Simulation summary

formula & space group & system & functional & remark & result \\
\hline
tetragonal Ag$_2$MgSiS$_4$ & I$\bar{4}$2m, No. 121 & pressure: 1 GPa & r²SCAN & - & volume change -1.501 % \\
1T-NiLi$_2$O$_2$ & - & - & PBE0-1/3 & - & net spin moment 0.40 μB per atom \\
monoclinic Ag$_2$GeO$_3$ & Cc, No. 9 & - & PBEsol & doubtful & static dielectric constant 11.7 \\
monoclinic MgCd$_2$STe$_2$ & Cm, No. 8 & - & r²SCAN & doubtful & hole conductivity effective mass (directional harmonic mean) 0.343 m0 \\
orthorhombic MgSrBa & Imma, No. 74 & with the lattice vectors of BaCaMg & LAK & - & computed band gap 0.00 eV \\
CuGa3As2Se2 & P-4m2 & at 3 GPa & PBEsol & without LO-TO splitting & maximum zone-center phonon frequency (no LO-TO splitting) 283 1/cm \\
monoclinic ZrLi$_2$KCsSe$_4$ & P2, No. 3 & -1% strain applied along the [100] axis & r²SCAN & - & computed band gap 2.85 eV \\
Mg2PbSiAs4 & I-4 & - & r²SCAN & without LO-TO splitting & maximum zone-center phonon frequency (no LO-TO splitting) 377 1/cm \\
ScCdPt2In2 & P-4m2 & - & PET-OMAD-S (machine-learned potential) & without LO-TO splitting & maximum zone-center phonon frequency (no LO-TO splitting) 222 1/cm \\
Y2Ir2Cu & Immm & -4.5% uniaxial strain along [010], other dimensions held & PBEsol & - & N(E) within ~0.2 eV of E$_F$ 0.707 states/eV per atom; energy difference ΔE with respect to the unstrained lattice 30.63 meV atom⁻¹; uniaxial stress (+ tensile, − compressive) -12.01 GPa \\
wurtzite-stannite Cu$_2$MnSiS$_4$ & - & - & PBEsol+SOC & - & net spin moment 0.62 μB per atom \\
tetragonal SnSiGe$_2$ & P$\bar{4}$m2, No. 115 & (001) plane strained biaxially by -0.75% & PET-OMat-S (machine-learned potential) & - & cell volume per atom 25.5 Å³ per atom \\
rhombohedral In$_2$Ti$_2$N & R$\bar{3}$m, No. 166 & - & PET-MAD-S 1.6 (machine-learned potential) & - & lowest zone-centre optic mode frequency (negative when imaginary) 61.04 1/cm \\
orthorhombic HfGeO$_4$ & Cmmm, No. 65 & (001) plane strained biaxially by +2% & rMS-RPBEl & - & computed band gap 1.78 eV \\
tetragonal AlZr$_2$ & I4/mcm, No. 140 & +1.5% strain applied along the [100] axis & HSE06 & - & N(E) within ~0.2 eV of E$_F$ 0.843 states/eV per atom; energy difference ΔE with respect to the unstrained lattice 1.163 meV atom⁻¹; uniaxial stress (+ tensile, − compressive) 1.252 GPa \\
monoclinic PbSnMg$_2$S$_2$Se$_2$ & Cm, No. 8 & -2% strain applied along the [001] axis & PBE0-1/3 & - & computed band gap 2.53 eV \\